Q: What does HSE06 ΔSCF on r2SCAN+rVV10 geometries give for a C atom (in a molecule with no bond to the surface; bonded to H and 2 C; one of 5 alike) of intact adsorbed PhSH on α-cristobalite SiO₂ (101) with silanol number α_OH = 4.9 nm⁻² (single silanols) (surface coverage 0.61 nm⁻²) (remark: not checked against measurements)?
A: The core-level C 1s binding-energy shift (relative to C bonded to H and 2 C in gaseous PhSH, a mean over 5 such atoms) is -0.10 eV.

Q: What does r2SCAN ΔSCF give for an interstitial Ir atom in 4H-silicon carbide (4H polytype, charge -1, atom: C with 3 Si at 1.76 to 1.88 Å and 1 Ir at 2.08 Å, 2.1 Å from the defect) (remark: such values missed their lab check)?
A: The C 1s XPS chemical shift vs. the equivalent site in the defect-free crystal is -1.24 eV, the C 1s BE shift referenced to the mean over C sites in the pristine host is -1.27 eV, the initial-state component of the carbon 1s XPS chemical shift, referenced to the same crystallographic site in the defect-free host is -0.91 eV and the final-state relaxation contribution to the C 1s BE shift from the perfect-lattice value at the same site is -0.33 eV.

Task: estimate the r2SCAN ΔSCF on r2SCAN+rVV10 geometries result for a C atom (bonded to 3 H and C; one of 4 alike) of intact adsorbed Hf(OEt)4 on bare Ru(0001) surface (surface coverage 0.63 nm⁻²) (remark: not checked against measurements).
Answer: core-level C 1s binding-energy shift (relative to C bonded to 3 H and C in gaseous Hf(OEt)4, after adding the adsorbate-free surface's work function) -0.95 eV, initial-state part of the C 1s shift (relative to C bonded to 3 H and C in gaseous Hf(OEt)4, after adding the adsorbate-free surface's work function) 1.24 eV and final-state (screening) part of the C 1s shift (relative to C bonded to 3 H and C in gaseous Hf(OEt)4, after adding the adsorbate-free surface's work function) -2.19 eV

Task: estimate the HSE06 ΔSCF on r2SCAN+rVV10 geometries result for a C atom (in C4F3; bonded to 2 C, and to N of the surface) of reacted hexafluorobutadiene (split into 3 × F (on Al) and C4F3 (on Al and N)) on clean (101̄0) surface of AlN (surface coverage 1.08 nm⁻²) (remark: not checked against measurements; other products may be lower; less sure, as electrons probably drifted into a level that the hole pulls down).
Answer: C 1s CLS vs. gaseous C₄F₆ (C bonded to 2 C and F) -2.70 eV

Q: What does RPBE ΔSCF on r2SCAN+rVV10 geometries give for a C atom (bonded to 3 H, and to 3 Mo of the surface) of intact adsorbed CH3 on bare Mo(110) surface (surface coverage 0.89 nm⁻²) (remark: not checked against measurements)?
A: The XPS chemical shift of C 1s vs. C bonded to 4 H in CH₄(g) (adsorbate-free surface work function added) is -2.15 eV.

Task: estimate the r2SCAN ΔSCF on r2SCAN+rVV10 geometries result for a C atom (bonded to 3 H and C; one of 2 alike) of intact adsorbed iPrOH on aminated (001) surface of monoclinic HfO₂ with 3.8 bridging NH₂ and 3.8 bridging OH groups per nm² (surface coverage 0.95 nm⁻²) (remark: not checked against measurements; the surface is metastable, as it has a lower form).
Answer: C 1s BE shift relative to C bonded to 3 H and C in isolated gas-phase IPA, 2-atom average -0.42 eV, initial-state part of the C 1s shift (relative to C bonded to 3 H and C in gaseous iPrOH, a mean over 2 such atoms) 0.64 eV and final-state (screening) part of the C 1s shift (relative to C bonded to 3 H and C in gaseous iPrOH, a mean over 2 such atoms) -1.06 eV

Task: estimate the RPBE ΔSCF on r2SCAN+rVV10 geometries result for a C atom (in C5H7O2; bonded to H and 2 C, and to W of the surface) of the adsorbed product of the step Cu(acac)2 → Cu(acac)* + acac* on bare W(110) surface (surface coverage 0.88 nm⁻²) (remark: not checked against measurements; the product may have lower forms).
Answer: XPS chemical shift of C 1s vs. C bonded to 4 H in CH₄(g) (adsorbate-free surface work function added) -1.96 eV

Task: estimate the r2SCAN ΔSCF on r2SCAN+rVV10 geometries result for a C atom (in C6H15InN; bonded to 2 H, C and In) of the adsorbed product of the step O-H* + InMe2(dmp) → O-InMe(dmp)* + CH4 (dmp = 3-dimethylaminopropyl) on hydroxylated wurtzite ZnO(0001) with a bridging OH density of 5.6 × 10¹⁴ cm⁻² (surface coverage 0.92 nm⁻²) (remark: not checked against measurements; the slab has an unscreened polarization field; the product may have lower forms).
Answer: core-level C 1s binding-energy shift (relative to C bonded to 2 H, C and In in gaseous InMe2(dmp)) -1.60 eV, initial-state part of the C 1s shift (relative to C bonded to 2 H, C and In in gaseous InMe2(dmp)) -0.44 eV and final-state (screening) part of the C 1s shift (relative to C bonded to 2 H, C and In in gaseous InMe2(dmp)) -1.16 eV

Task: estimate the HSE06 ΔSCF on r2SCAN+rVV10 geometries result for a C atom (bonded to 3 H and C; C-C 1.52 Å) of intact adsorbed Ru(EtCp)2 on bare (0001) β-Si₃N₄ (surface coverage 0.67 nm⁻²) (remark: not checked against measurements; the surface is metastable, as it has a lower form; partly dissociated, with a bond stretched by over 18%).
Answer: core-level C 1s binding-energy shift (relative to C bonded to 3 H and C in gaseous Ru(EtCp)2) 1.30 eV

Q: What does r2SCAN ΔSCF give for Be on C's site next to N on C's site in C (Fd-3m) (charge -1, atom: C with 3 C at 1.51 Å and 1 Be at 1.64 Å, 1.6 Å from the defect) (remark: such values missed their lab check; one k-point can split like atoms by about 0.3 eV)?
A: The binding-energy shift of the C 1s photoemission peak from its position in the defect-free material is -3.35 eV, the initial-state contribution to the C 1s core-level shift relative to the perfect crystal is -3.48 eV and the ΔE_B(C 1s) due to final-state effects (vs. the pristine host) is 0.13 eV.

Task: estimate the r2SCAN ΔSCF on r2SCAN+rVV10 geometries result for a C atom (in C4F6; bonded to 2 F and 2 C; one of 2 alike) of reacted hexafluorobutadiene (rearranged) on bare anatase TiO2(101) (coverage 0.86 per nm²) (remark: not checked against measurements; other products may be lower).
Answer: chemical shift ΔE_b of the carbon 1s binding energy relative to carbon bonded to 2 fluorine atoms and to carbon in C₄F₆ vapour 0.29 eV, initial-state contribution to the C 1s core-level shift relative to C bonded to 2 F and C in gas-phase C₄F₆ 0.86 eV and C 1s final-state shift vs. C with 2 F and one C as nearest neighbors in C₄F₆ vapor -0.57 eV

Q: What does HSE06 ΔSCF give for a C atom (bonded to 2 H at 1.08 to 1.10 Å and 2 Si at 1.96 to 1.99 Å; bonded to the added H; 0.7 Å into the amorphous SiO2 from the interface at the Si face (0001) of 4H-SiC) at interstitial H (charge +1; 1.1 Å into the amorphous SiO2 from the interface at the Si face (0001) of 4H-SiC) in a stack of 4H-SiC with a nitrided SiO₂ dielectric on its polar faces (remark: atoms' shifts narrowly missed their lab check; one small model of the interface)?
A: The C 1s core-level shift relative to the same atom in the defect-free structure is 0.47 eV.

Q: What does r2SCAN ΔSCF on r2SCAN+rVV10 geometries give for a C atom (bonded to H, 2 C and La; one of 15 alike) of intact adsorbed LaCp3 on bare Cu(111) surface (surface coverage 1.14 nm⁻²) (remark: not checked against measurements; at best metastable, as a reacted form is lower)?
A: The core-level C 1s binding-energy shift (relative to C bonded to H, 2 C and La in gaseous LaCp3, after adding the adsorbate-free surface's work function) is -1.29 eV, the initial-state part of the C 1s shift (relative to C bonded to H, 2 C and La in gaseous LaCp3, after adding the adsorbate-free surface's work function) is 0.44 eV and the final-state (screening) part of the C 1s shift (relative to C bonded to H, 2 C and La in gaseous LaCp3, after adding the adsorbate-free surface's work function) is -1.73 eV.

Task: estimate the HSE06 ΔSCF on r2SCAN+rVV10 geometries result for a C atom (in C5H2F6O2; bonded to O and 2 C) of reacted hexafluoroacetylacetone (enol) (inserted into a surface Ge-Si bond) on Si₀.₅Ge₀.₅(100) with all dimers as OH–Si–Ge–H, alternating in orientation along the row (surface coverage 0.82 nm⁻²) (remark: not checked against measurements; one random arrangement of the alloy; other products may be lower; less sure, as electrons probably drifted into a level that the hole pulls down).
Answer: C 1s core-electron binding energy (CEBE) shift relative to C attached to O and 2 C in hexafluoroacetylacetone vapor, with heavy neighbors 1.31, 1.36 and 1.52 Å away -3.30 eV

Q: What does r2SCAN ΔSCF on r2SCAN+rVV10 geometries give for a C atom (in C6H14O2Ti; bonded to 3 H and C; one of 4 alike) of the adsorbed product of the step O-H* + O-Ti(OiPr)3* → (O)2Ti(OiPr)2* + iPrOH (earlier: Ti(OiPr)4 binds at O-H and loses OiPr as iPrOH) on a-InGaZnO₄ with OH coverage of 6.9 nm⁻² (surface coverage 0.86 nm⁻²) (remark: not checked against measurements; one small patch, and a learned potential made the glass; the surface is metastable, as it has a lower form; the product may have lower forms)?
A: The core-level C 1s binding-energy shift (relative to C bonded to 3 H and C in gaseous Ti(OiPr)4) is -0.42 eV, the initial-state part of the C 1s shift (relative to C bonded to 3 H and C in gaseous Ti(OiPr)4) is 0.21 eV and the final-state (screening) part of the C 1s shift (relative to C bonded to 3 H and C in gaseous Ti(OiPr)4) is -0.63 eV.

Q: What does HSE06 ΔSCF on r2SCAN+rVV10 geometries give for a C atom (bonded to 3 H and Ga; C-Ga 2.01 Å; one of 2 alike) of intact adsorbed GaMe3 on clean (110) surface of GaAs (surface coverage 0.74 nm⁻²) (remark: not checked against measurements; at best metastable, as a reacted form is lower)?
A: The ΔE_B(C 1s) relative to gas-phase TMGa (C bound to 3 H and Ga) is -1.48 eV.